{"compound": "VBr3", "space_group": "P63/mcm, No. 193", "system": "double counting: following, kelvin: 600", "method": "PBEsol+DMFT at 600 K, paramagnetic", "max. long-lived local moment mz (DMFT, PM phase) [Bohr magnetons]": 2.0, "largest instantaneous local magnetic moment along one axis from DMFT [Bohr magnetons]": 2.32}